Computed values

We ran LAK on the (110) SnSi2Ge3 surface (C2/m, monoclinic) (7.9 Å film, hydrogen-capped) and found that its CBM depth below vacuum is 3.23 eV. We ran rev-vdW-DF2 on the (010) AuPd6Sb2 surface (C2/m, monoclinic) (6.2 Å film) and found that its density of states N(E) averaged over approximately EF ± 0.2 eV is 0.599 states/eV per atom. We ran LC-ωPBE on S substituting for As in K3BAs2 (C2/c) (1 in 8) and found that its net spin magnetic moment per cell is 1 μB and its maximum atom-resolved spin moment is 0.232 μB. When the (110) AuMgSr2 surface (P4/mmm, tetragonal) (13.4 Å film) is calculated with DFT-r2SCAN, the theoretical energy band gap is 0.00 eV. We ran SevenNet-l3i5 (machine-learned potential) on a Te substitutional on S (site 2 of 3) in CuLa3SiS7 (P63, hexagonal) (1 in 14) and found that its ΔE_sub is 1.39 eV. We ran DFT-r2SCAN on the (100) TaHfVO6 surface (P42nm, tetragonal) (9.5 Å film) and found that its CBM depth below vacuum is 4.91 eV. When the (100) surface of InAl8 (I4/mmm) (4.4 Å film) is calculated with DFT-HSE06, the density of states N(E) averaged over approximately EF ± 0.2 eV is 0.481 states/eV per atom. We ran DFT-PBEsol on a S substitutional on O (next to 2 Sn and 2 Zn) in SnHfZn4O8 (P2/m, monoclinic) (1 in 16) and found that its ΔE_sub is 2.73 eV. We ran HISS on the (11-20) Cd2RbCsP2 surface (P-3m1, trigonal) (6.6 Å film) and found that its CBM depth below vacuum is 2.62 eV. When a neutral Pt monovacancy in NiPtV6 (Pm-3, cubic) (32-atom cell, from the pure elements) is calculated with DFT-HSE06 (remark: doubtful: it includes the strain energy of another functional's geometry), the E_form is 5.17 eV. When a film, in (110) orientation, of IrMnTi4 (about 8 Å thick, with Pt for the outermost Ir) is calculated with DFT-HSE06, the theoretical energy band gap is 0.00 eV. We ran DFT (LDA) on the (11-20) Al4CoRhRu2 surface (R3m, rhombohedral) (8.3 Å film) (remark: doubtful: it includes the strain energy of another functional's geometry) and found that its surface energy per unit area is 2.64 J m⁻². We ran DFT-PBEsol on Mg4Ba2Te5S (C2, monoclinic) and found that its cell volume per atom is 30.5 Å3/atom. When Hf substituting for Zr in ZrPd6In (P4/mmm) (1 in 4) is calculated with MACE-MPA-0 (machine-learned potential), the ΔE_sub is -0.23 eV. When the (110) In4PdY5 surface (P4/mmm, tetragonal) (7.4 Å film) is calculated with DFT-HSE06, the density of states N(E) averaged over approximately EF ± 0.2 eV is 0.614 states/eV per atom. We ran WC on the (010) MgLiCl2Br surface (P21/m, monoclinic) (11.3 Å film) (remark: doubtful: it includes the strain energy of another functional's geometry) and found that its surface energy per unit area is 0.30 J m⁻².